First-principles data

compound	space group	method	result
Ba2PBr	R-3m	r2SCAN meta-GGA	net spin moment 0.00 Bohr magnetons per atom
YCuSe2	P3m1	r2SCAN+rVV10	net spin moment 0.00 Bohr magnetons per atom
LaOsP	P213	DFT (PBE)	density 9.43 g/cm³; energy relative to the most stable decomposition products 234 meV/atom; energy of cohesion 6.20 eV atom⁻¹; DOS(E_F) 0.42 per eV per atom
orthorhombic yttrium manganite	Pnma	HSE06 hybrid DFT	band gap narrowing due to parallel spin alignment (HSE06) 0.80 eV; FM-state bandgap (HSE06) 1.86 eV
ordered Na0.8Li0.2	R-3m	r2SCAN meta-GGA	V/N 34.4 Å³ per atom
pyrite-type ruthenium ditelluride	-	r2SCAN meta-GGA	shear modulus G 85 GPa; Young's modulus of elasticity 207 GPa
Ni3SnSi2	Cmc21	DFT (PBE)	V/N 14.2 Å³ per atom
Cs13Fe2O5	P2221	r2SCAN meta-GGA	V/N 59.4 Å³ per atom